Computed values

r2SCAN+D3(BJ) gives CuSiTe3 in R-3, rhombohedral a V/N of 25.4 Å3/atom.